DFT-r2SCAN predicts that Na5Co2S4Br [I4mm] (calculated at 300 K) has a frequency at which the normalised accumulated lattice thermal conductivity reaches 50% of 41 cm-1 and a frequency at which the normalised accumulated lattice thermal conductivity reaches 90% of 131 cm-1. DFT-r2SCAN predicts that melilite-type La2Be2GeO7 (calculated at 300 K) has a frequency at which the normalised accumulated lattice thermal conductivity reaches 50% of 54 cm-1 and a frequency at which the normalised accumulated lattice thermal conductivity reaches 90% of 136 cm-1.